Simulation summary

the Ti5Zn4Al(110) surface (P4/mmm, tetragonal) (d_slab = 5.9 Å) was studied in PBEsol, where its surface energy γ equals 1.9 J/m^2.

Within r2SCAN+SOC, the Ga2AlP2Sb(100) surface (Imm2, orthorhombic) (d_slab = 8.0 Å) (remark: doubtful: it includes the strain energy of another functional's geometry) is found to have a surface energy γ of 0.7 J/m^2.

The (001) surface of Ag4Cu (C2/c) (6.9 Å film) was studied in PET-OMat-S (machine-learned potential), where its surface energy γ equals 0.8 J/m^2.

the Hf5CN4(001) surface (I4/mmm, tetragonal) (d_slab = 11.3 Å) was studied in N12 (remark: doubtful: it includes the strain energy of another functional's geometry), where its surface energy γ equals 1.7 J/m^2.